Simulation summary

According to r2SCAN, the (10-10) surface of AlZr3N2 [P63/mmc] has an E_vac − E_F of 3.3 eV. According to r2SCAN, the (102) facet of CuZr [P4/nmm] has an E_vac − E_F of 4.0 eV. At the r2SCAN+D4 level, the (0001) facet of Ag4HPt [R-3m] shows an E_vac − E_F of 4.8 eV. According to r2SCAN, the (221) facet of Fe2NiPt [P4/mmm] has an E_vac − E_F of 4.5 eV. According to r2SCAN+rVV10, the (001) facet of Al2La3O7 [I4/mmm] has an E_vac − E_F of 3.0 eV. According to PBEsol, the (110) facet of GaOSc3 [Pm-3m] has an E_vac − E_F of 2.8 eV. At the r2SCAN level, the (331) facet of ErHg2Li [Fm-3m] shows an E_vac − E_F of 3.5 eV. According to r2SCAN+rVV10, the (001) facet of Pt3Te26 [C2/m] has an E_vac − E_F of 5.0 eV. At the r2SCAN+D4 level, the (10-14) surface of TaW6 [R-3m] shows an E_vac − E_F of 4.4 eV. According to r2SCAN, the (112) facet of BeSi2Tc5 [I4/mcm] has an E_vac − E_F of 4.7 eV. At the r2SCAN+rVV10 level, the (010) facet of Bi3In4 [Cmcm] shows an E_vac − E_F of 4.2 eV. According to r2SCAN, the (11-28) facet of BSc2SeSi [P63/mmc] has an E_vac − E_F of 3.7 eV. According to r2SCAN, the (01-12) facet of O11Si4Te [R-3c] has an E_vac − E_F of 7.5 eV. According to r2SCAN, the (201) facet of GaHoSc [Pnma] has an E_vac − E_F of 3.4 eV. According to r2SCAN, the (0001) facet of Co2Ga3Li [P-3m1] has an E_vac − E_F of 3.3 eV. At the r2SCAN level, the (02-1) facet of Mo4O8Sr [P-1] shows an E_vac − E_F of 3.5 eV. At the r2SCAN level, the (11-20) surface of Tc3Ge [P63/mmc] shows an E_vac − E_F of 4.3 eV. According to r2SCAN, the (101) surface of CaIrSi [Pnma] has an E_vac − E_F of 2.4 eV. According to r2SCAN, the (10-1) facet of Co2O6Ti [P21/c] has an E_vac − E_F of 7.2 eV. At the r2SCAN+rVV10 level, the (001) facet of CsCuNdTe3 [P21/m] shows an E_vac − E_F of 2.7 eV. According to r2SCAN, the (10-10) surface of Ti2InC [P63/mmc] has an E_vac − E_F of 4.1 eV. At the r2SCAN level, the (0001) facet of 6H-barium ruthenate [P63/mmc] shows an E_vac − E_F of 4.0 eV. At the r2SCAN level, the (231) facet of Au4Pt [I4/m] shows an E_vac − E_F of 5.2 eV. According to r2SCAN, the (211) facet of platinum(II) oxide [P42/mmc] has an E_vac − E_F of 5.9 eV. According to r2SCAN, the (201) facet of Mg10N [C2/m] has an E_vac − E_F of 3.7 eV. At the r2SCAN level, the (211) facet of HfSbTa2 [P42/mmc] shows an E_vac − E_F of 3.7 eV. According to r2SCAN, the (10-11) facet of NbTi2 [P6/mmm] has an E_vac − E_F of 4.0 eV. According to r2SCAN, the (210) facet of As4FeMn4 [I4/m] has an E_vac − E_F of 4.6 eV. At the r2SCAN+rVV10 level, the (10-13) surface of Mo2Tc [P-3m1] shows an E_vac − E_F of 4.5 eV. At the r2SCAN level, the (411) facet of Cd2GaLiMg4 [I4/mcm] shows an E_vac − E_F of 3.7 eV. At the r2SCAN level, the (411) surface of Mg2ZnGa [I4/mcm] shows an E_vac − E_F of 3.8 eV. According to r2SCAN+rVV10, the (111) facet of BiBrNd [P4/nmm] has an E_vac − E_F of 3.4 eV.